Crystal	System	Theory	Remark	Decadic logarithm of Keq at 25 °C
the aqueous equilibrium [Ta(HPO4)(OH)4(H2O)]⁻ + H3PO4 ⇌ [Ta(HPO4)(H2PO4)(OH)3]⁻ + 2 H2O	ligand, in any protonation state: phosphate	PBE0-D3(BJ)/SMD//B3LYP-D4 with no outer waters	not checked against measurements, and ωB97M-V/SMD's mean absolute error on binding constants is 9.3 log units	8.6